{"formula": "the coincidence interface of Mo(001) with TiN(001)", "case": "matched at 8:9 surface cells, rotated by 45°, TiN strained by -0.7% and -0.7%", "xc": "DFT (r2SCAN)", "remark": "not checked against measurements; an idealized interface; a lower structure may exist", "work of cleavage in Mo, interfacial layer retained at the interface [J/m^2]": 4.89}
{"formula": "SiN:H (amorphous, H content 20 at.%, model Si44N62H26)", "case": "one Kr atom, bottleneck site of one supercell, within a ring formed by 8 Si and 8 N atoms, centred 1.32 Å from the closest atom of the undistorted network, shortest contact Kr···H = 2.33 Å", "xc": "r2SCAN+rVV10", "remark": "the glass is a bond-switching model", "hop length d over the migration barrier [Å]": 4.6, "max. net displacement of a matrix atom in the diffusion jump [Å]": 0.5, "barrier height of that single hop above the higher of its two minima, at coarser numerical settings [eV]": 2.04, "activation energy for that single hop out of the deeper well (coarser computational settings) [eV]": 3.21}
{"formula": "Si(100) (2×1) reconstructed surface with every dimer atom capped by one H", "case": "reaction Si-H* + aniline → Si-NHPh* + H2, surface cell area 1.18 nm², p = 10 Pa", "xc": "transition-state theory on r2SCAN+rVV10", "remark": "this method missed its lab check on sticking probabilities; a lower path may exist; with estimated vibrations", "log10(r_net / s⁻¹) per site at 150 °C, competing reactions neglected": -17.5, "log10(r_net / s⁻¹) per site at 250 °C, competing reactions neglected": -14.3, "log10(r_net / s⁻¹) per site at 350 °C, competing reactions neglected": -12.1, "log10(r_net / s⁻¹) per site at 450 °C, competing reactions neglected": -10.5}
{"formula": "glassy InGaZnO4", "case": "O atom (bonded to 1 In and 2 Ga at 1.82 to 2.16 Å), defect-free, melt-quenched sample 7", "xc": "r2SCAN with semicore states", "remark": "such values missed their lab check; a learned potential made the glass", "nuclear quadrupole coupling constant C_Q of ¹⁷O [MHz]": 5.18}
{"formula": "freestanding (011)-oriented monoclinic HfO2 (P21/c) thin film with a thickness of 8 cation layers", "case": "with 3 NH in place of 3 O per face in a 37 Å² surface unit cell", "xc": "HSE06 on r2SCAN+rVV10 geometries", "remark": "not checked against measurements; sensitive to the arrangement of H; the k-mesh can miss a band edge", "average ionization potential of the two surfaces [eV]": 5.88, "χ (mean of both faces) [eV]": 1.18, "calculated electronic band gap (counting any surface states) [eV]": 4.7}
{"formula": "2H-WSe2", "sg": "P63/mmc", "case": "Li on W's site", "xc": "G0W0@r2SCAN + r2SCAN+rVV10 relaxation energies", "remark": "a lower state may be missing; not converged with the cell's size; not checked against measurements", "(2-/-) defect level above the top of the valence band [eV]": 0.97}
{"formula": "formation of NbF4 and SiCl3F from NbF5 and SiCl3 via gas-phase abstraction", "xc": "PW6B95-D3(BJ)//ωB97X-D3(BJ)", "remark": "the same calculation in ωB97M-V missed its lab check on activation energies", "activation enthalpy at 298 K relative to the separated reactants on the doublet surface [kJ/mol]": 0.9}
{"formula": "glassy Ga2O3", "case": "O atom (neighbours Ga at 1.86 Å (which has 5 O), Ga at 1.89 Å (4 O), Ga at 1.91 Å (5 O); 2.31 Å from the defect) at an O vacancy (charge +2; the missing O was bonded to 4 Ga; nearest metals Ga at 1.9 Å, Ga at 2.1 Å, Ga at 2.4 Å, Ga at 2.6 Å and Ga at 3.1 Å), 1 eV broadening, energies calibrated against the measured ZnO peak", "xc": "r2SCAN with a full core hole", "remark": "such values missed their lab check; a learned potential made the glass", "O K-edge XANES onset energy at σ = 0.25 Mb [eV]": 533.09, "O K-edge XAS intensity-weighted average energy (IWAE, 528–548 eV) [eV]": 539.00, "1st peak energy in O K-XANES (of 2 peaks) [eV]": 534.8, "energy position of oxygen K-edge XANES peak 2 of 2 [eV]": 538.2}
{"formula": "vacant O site in amorphous In–Ga oxide (In:Ga = 2:1)", "case": "structure 5, 180 atoms per cell, EF = EC, μ = ½E(O2)", "xc": "DFT (r2SCAN)", "remark": "a learned potential made the glass; not checked against measurements", "formation energy E^f[X^q] of the lowest-energy site, q = 0 [eV]": 2.43}
{"formula": "180° wall between polar domains on the (10-10) plane of wurtzite GaP", "case": "IDB* boundary on {10-10}, +3% equibiaxial strain ⊥ c", "xc": "HSE06 on r2SCAN+rVV10 geometries", "remark": "not checked against measurements; small changes of the gap are unreliable", "calculated electronic band gap (of a single domain, on the supercell's k-mesh) [eV]": 1.6, "calculated electronic band gap (with the walls, on the supercell's k-mesh) [eV]": 1.5, "VBM shift relative to a single domain [eV]": 0.05, "conduction band edge relative to a single domain's [eV]": 0.00}
{"formula": "clean (110) surface of RuAl", "case": "I atom (bonded to Ti, and to 2 Ru of the surface; one of 3 alike) of intact adsorbed TiI4, θ = 1.00 nm⁻²", "xc": "r2SCAN ΔSCF on r2SCAN+rVV10 geometries", "remark": "not checked against measurements; partly dissociated, with a bond stretched by over 18%; at best metastable, as a reacted form is lower", "core-level I 3d5/2 binding-energy shift (relative to I bonded to Ti in gaseous titanium tetraiodide, after adding the adsorbate-free surface's work function) [eV]": -1.46, "initial-state part of the I 3d5/2 shift (relative to I bonded to Ti in gaseous titanium tetraiodide, after adding the adsorbate-free surface's work function) [eV]": 0.84, "final-state (screening) part of the I 3d5/2 shift (relative to I bonded to Ti in gaseous titanium tetraiodide, after adding the adsorbate-free surface's work function) [eV]": -2.30}
{"formula": "amorphous Si3N4 surface with 4.3 NH2 nm⁻² and 4.3 NH nm⁻²", "case": "SnCl4 adsorbed, slab cell with a surface area of 1.16 nm²", "xc": "transition-state theory on rev-vdW-DF2//r2SCAN+rVV10", "remark": "not checked against measurements; one patch of a glass that a learned potential made; the slab has a lower form", "Arrhenius parameter Ea of molecular desorption at 250 °C [eV]": 1.26, "base-10 logarithm of the rate constant for desorption of the intact molecule in s⁻¹ at 150 °C": 2.8, "base-10 logarithm of the rate constant for desorption of the intact molecule in s⁻¹ at 250 °C": 5.7, "base-10 logarithm of the rate constant for desorption of the intact molecule in s⁻¹ at 350 °C": 7.6, "base-10 logarithm of the rate constant for desorption of the intact molecule in s⁻¹ at 450 °C": 9.0}
{"formula": "WAlB MAB phase", "case": "monocrystalline, zero surface specularity, mean over crystallographic orientations", "xc": "r2SCAN + a Boltzmann size-effect model", "remark": "not checked against measurements; its bulk resistivity comes from a calculation that missed its lab check", "thin-film resistivity at 295 K and 5 nm thickness [μΩ·cm]": 62.7, "thin-film resistivity at 295 K and 10 nm thickness [μΩ·cm]": 46.8, "thin-film resistivity at 295 K and 20 nm thickness [μΩ·cm]": 38.1, "thin-film resistivity at 295 K and 50 nm thickness [μΩ·cm]": 32.8}
{"formula": "ZnO (P63mc) with Hf on 2.78% of the Zn sites (1.2×10²¹ cm⁻³)", "case": "periodic array of neutral dopants, at the undoped r2SCAN lattice, no spin-orbit coupling", "xc": "LAK on r2SCAN geometries", "remark": "the same calculation in HSE06 missed its lab check", "Fermi level position with respect to the valence band edge (EF − Ev) [eV]": 3.034, "shift of the absorption edge to higher energy [eV]": 1.781, "electron optical effective mass [mₑ]": 0.568, "ħω_p [eV]": 2.39}
{"formula": "hydroxylated α-cristobalite SiO2(101) (single silanols, 4.9 OH/nm²)", "case": "N atom (in C12H29HfN3; bonded to 2 C and Hf; N-C 1.46 Å, N-Hf 2.02 Å; one of 2 alike) of the adsorbed product of the step O-Hf(NEt2)3* + H → O-Hf(NEt2)2(NEtCHMe)* + H2 (earlier: Hf(NEt2)4 binds at O-H and loses NEt2 as HNEt2), θ = 0.61 nm⁻²", "xc": "r2SCAN ΔSCF on r2SCAN+rVV10 geometries", "remark": "its lab check passed, but had no case like this; the product may have lower forms", "BE(N 1s) relative to E_vac of the surface prior to adsorption (single-line experimental calibration) [eV]": 402.63}
{"formula": "the gas-phase reaction Si(OH)2 → Si(OH) + OH", "xc": "a collision-limit estimate on r2SCAN-D4//PBE0-D3(BJ)", "remark": "not checked against measurements", "maximum possible log10 k∞ at 200 °C, k∞ in s⁻¹": -38.4, "maximum possible log10 k∞ at 300 °C, k∞ in s⁻¹": -28.6, "maximum possible log10 k∞ at 400 °C, k∞ in s⁻¹": -21.7}